zeta-Nb2O5, Pt_i center | r2SCAN | Q_Bader(Pt), q = +6 1.93 e | Q_Bader(Pt), q = +5 1.81 e | Q_Bader(Pt), q = +4 1.62 e | Q_Bader(Pt), q = +2 0.93 e
Si2CN4 (Aea2), Pt_Si center | r2SCAN | Q_Bader(Pt), q = -4 -0.33 e